CaLa8S12 [Cc, #9] by HSE06 hybrid DFT → theoretical electronic band gap 0.0 eV
CsHRb2Te [P4/mmm, #123] by HSE06 hybrid DFT → theoretical electronic band gap 3.1 eV
K3Na3Nb8O35P5 [R32, #155] by HSE06 hybrid DFT → theoretical electronic band gap 0.4 eV
Cl9Cs3Na2Np [P-3m1, #164] by HSE06 hybrid DFT → theoretical electronic band gap 2.6 eV
Cu2MgZr [P6_3/mmc, #194] by r2SCAN meta-GGA → theoretical electronic band gap 0.0 eV
Bi5In2O12 [C2/m] by HSE06 hybrid DFT → theoretical electronic band gap 0.0 eV
Br6CaRbSb [P312, #149] by HSE06 hybrid DFT → theoretical electronic band gap 3.7 eV
Ba3N2O12Si6 [P-3, #147] by GW (G0W0@r2SCAN) → theoretical electronic band gap 7.6 eV [measured: optical gap = 5.25 eV (powder, Tauc plot with exponent 1/2, diffuse reflectance)]
C10H8Cl2N2OPb [C2] by HSE06 hybrid DFT → theoretical electronic band gap 3.1 eV
BrSiY [P-3m1, #164] by HSE06 hybrid DFT → theoretical electronic band gap 0.0 eV
AsAuO4Pb [P2/c, #13] by HSE06 hybrid DFT → theoretical electronic band gap 2.3 eV
melilite-type Be2Er2GeO7 by HSE06 hybrid DFT (remark: 4f levels left out) → theoretical electronic band gap 6.3 eV
CaF10Ti2 [C2, #5] by HSE06 hybrid DFT → theoretical electronic band gap 6.5 eV
maslovite (BiPtTe) by HSE06 hybrid DFT → theoretical electronic band gap 0.0 eV [measured: BiPtTe (pyrite type): band gap = 0 eV (a metal, no gap)]
C5H6ClN3O2 [P-1, #2] by HSE06 hybrid DFT → theoretical electronic band gap 3.2 eV
AlVO4-type aluminum phosphate [P-1, #2] by HSE06 hybrid DFT → theoretical electronic band gap 7.7 eV [measured: AlPO4 (phase not stated): optical gap = 8.1 eV]
zirconium diiodide [P-1, #2] by HSE06 hybrid DFT → theoretical electronic band gap 1.1 eV [measured: ZrI2 (α (β-MoTe2 type), P21/m): band gap = 0.1 eV (approximate, electrical)]
Cu2GaMnSe4 [I-4, #82] by HSE06 hybrid DFT → theoretical electronic band gap 0.0 eV
Cl2CuI2Rb2 [Cmce, #64] by HSE06 hybrid DFT → theoretical electronic band gap 1.9 eV
Sc4SiSe3 [I4/mmm] by HSE06 hybrid DFT → theoretical electronic band gap 0.0 eV
Mn3NiPt4 [Cmmm, #65] by r2SCAN meta-GGA → theoretical electronic band gap 0.0 eV
SrSn2Te4 [Cmcm] by HSE06 hybrid DFT → theoretical electronic band gap 0.0 eV
CaCoF5 [C2/m] by HSE06 hybrid DFT → theoretical electronic band gap 4.5 eV
FeGeRh4Zn2 [P4/mmm, #123] by HSE06 hybrid DFT → theoretical electronic band gap 0.0 eV